First-principles data

When a sheet of NbZrS2Te2 (space group P2/m) (2 layers) is calculated with DFT (LDA), the work function is 5.1 eV. When LiSr4GaAs4 (space group Cm) is calculated with PET-OMat-S (machine-learned potential), the bulk modulus is 36 GPa. When Y2AlSnSi2 (space group C2/m) is calculated with PET-OMat-S (machine-learned potential), the formation energy is -0.5 eV per atom. When Li substituting for Mg (13-fold site) in MgAl (space group P2/m) (8.33% Li) is calculated with DFT-r2SCAN, the density of states within about 0.4 eV of the Fermi level is 0.374 states/eV per atom. When K2Ag2TiTe4 (space group P42/mcm) is calculated with DFT-HSE06, the computed band gap is 1.4 eV. When a (100)-oriented TiGaSb surface (space group Fdd2, orthorhombic) (6.7-Å-thick slab) is calculated with DFT (LDA), the density of states within about 0.2 eV of the Fermi level is 0.979 states/eV per atom. When the (11-20) surface of Cd2SeTe (space group P3m1) (11.1 Å film) is calculated with HSE06@PBE, the electron affinity is 3.9 eV. We ran DFT-PBE on InGaPAs (space group P3m1, trigonal) and found that its lattice constant a is 4.129 Å, its lattice constant c is 6.797 Å, its density is 4.806 g/cm³, its mean distance to the nearest neighbour is 2.465 Å and its shortest distance between two atoms is 2.394 Å. We ran r²SCAN+rVV10 on a sheet of Sc2Te3 and found that its ionization potential is 5.7 eV. When GeHf3O8 (space group P-4m2) is calculated with DFT-PBEsol, the computed band gap is 4.6 eV. We ran DFT-PBE on GaAlN₂ (space group R3̄m, rhombohedral) and found that its static dielectric constant is 35. We ran DFT (LDA) on neutral interstitial lithium in ScGaO₃ (space group R3c, rhombohedral) (40-atom supercell, elemental reference states) (remark: doubtful: it includes the strain energy of another functional's geometry) and found that its formation energy is 0.9 eV.